Computed values

With the study of a defect in HSE06 (on r2SCAN+rVV10's structures), we obtain for a missing O atom in PbTiO₃ [R3̄] a defect's donor level by HSE06, below the conduction-band bottom of 0.70 eV and a distance of the anion vacancy's deepest level from a band edge, by HSE06 of 1.09 eV. With DFT (r2SCAN), we obtain for RbHf₂N₃ [I4/mmm] a shear modulus of 72 GPa and a Young's modulus of 187 GPa. Calculations on Li₂LaAlO₄ [P3₁21] with hybrid DFT (HSE06) yield a computed least direct gap of 5.58 eV, a density of 4.46 g/cm³ and an energy above competing phases of 38 meV/atom. Calculations on Cu9O8(O2) [P-1] with r2SCAN+U+rVV10 yield a largest atomic moment of 0.65 μB, a magnetisation of 0.00 T and a lead of parallel spins over the best other order of -47 meV per magnetic atom. Calculations on Si₂AsH₄ (111) [Fddd] with DFT (r2SCAN) (remark: may be polar) yield a surface energy of 0.24 J/m2. Calculations on Ba₁₀V₆O₂₅ [P6̄] with hybrid DFT (HSE06) yield a computed least direct gap of 3.85 eV, a density of 4.59 g/cm³ and an energy above competing phases of 1 meV/atom. With DFT-PBEsol, we obtain for Ru₂PS₃ [P2₁] a bulk modulus of 189 GPa. Calculations on Tl₂Bi₂SnO₆ [P3̄] with hybrid DFT (HSE06) yield a computed band gap of 2.27 eV.